Simulation summary

r²SCAN+rVV10 run on substrate-free Hf0.5Zr0.5O2 film 5 cation layers thick, cut parallel to the (101) plane of the tetragonal P42/nmc crystal, cations ordered in alternating Hf and Zr planes, 4 HF added to each face of the 45 Å² surface cell, Miller indices for a 3.6 × 3.6 × 5.2 Å cell (remark: not checked against measurements; it may have no barrier to the lower form; sensitive to the arrangement of H; only metastable) finished: (d_1,2 − d_bulk)/d_bulk for cation planes numbered from the face with higher E_vac = 0.5 %, (d_2,3 − d_bulk)/d_bulk for cation planes numbered from the face with higher E_vac = 0.4 %, (d_3,4 − d_bulk)/d_bulk for cation planes numbered from the face with higher E_vac = 0.4 %, (d_4,5 − d_bulk)/d_bulk for cation planes numbered from the face with higher E_vac = 0.3 %